{"compound": "(111) half-Heusler ZrNiBi surface", "system": "sites: 2", "method": "RPA, on RPBE's structures", "CO adsorption energy E_ads calculated within the random-phase approximation (RPA) [eV]": -2.17}
{"compound": "(10-14) rhombohedral Ca1 N2 Ta1 surface", "space_group": "R-3m", "system": "sites: 2", "method": "RPA, on RPBE's structures", "CO adsorption energy E_ads calculated within the random-phase approximation (RPA) [eV]": -0.43}